Calculated properties

compound  case  method  remark  core-level W 4f7/2 binding energy (from the Fermi level, calibrated to one measured line) [eV]  core-level W 4f7/2 binding-energy shift (relative to the substrate's own line) [eV]  initial-state part of the W 4f7/2 shift (relative to the substrate's own line) [eV]  final-state (screening) part of the W 4f7/2 shift (relative to the substrate's own line) [eV]
bare W(110)  surface W atom (bonded to H and 10 W; level with the adsorbate-free surface's top heavy atom; one of 4 alike) beside the adsorbed product of the step SiH3* → SiH2* + H* (earlier: SiH4 dissociates at its bond to H), coverage 0.88 per nm²  r2SCAN ΔSCF on r2SCAN+rVV10 geometries  its lab check passed, but had no case like this; the product may have lower forms  31.17  -0.22  -0.09  -0.13